Computed values

rev-vdW-DF2 gives Al(CH3)2F on Mo(110) (remark: a pose with a barely broken bond is lower; some starts fell apart, so it may be short-lived) a d_min(Al–Mo), adsorbate Al to surface Mo of 2.78 angstrom, a d_min(C–Mo), adsorbate C to surface Mo of 2.50 angstrom, a d_min(F–Mo), adsorbate F to surface Mo of 2.20 angstrom, a d_max(Al-C) within the adsorbate of 2.06 angstrom and an Al-F bond length of the adsorbed species of 1.80 angstrom.
vdW-DF2 gives AlCl3 adsorbed on bare β-Mo2N(001) (coverage 0.69 per nm², intact) (remark: the surface is metastable, as it has a lower form) a d_min(Al_ads-Mo_surf) of 2.74 angstrom.